Simulation summary

crystal & space group & theory & result \\
\hline
F8 Na2 Pa1 Sr1 & I4̄m2, #119 & r2SCAN shifted to the HSE06 gap & photon energy hν at the 1 per micron onset of direct absorption 5.46 eV; calculated onset energy in excess of the band gap Eg 2.28 eV; photon energy hν at the 10 per micron onset of direct absorption 8.94 eV; direct absorption coefficient at 589 nm 0.00 per μm; limiting efficiency of a 0.5-micrometre-thick solar cell based on the direct absorption spectrum 0.1 % \\
C1 La1 Mn1 & P4/nmm, #129 & r2SCAN+rVV10 & volume-normalized absorption cross section of a small nanosphere in water (400–700 nm) 21 μm²/μm³; volume-normalized absorption cross section of a small nanosphere in water (700–1350 nm) 5.7 μm²/μm³ \\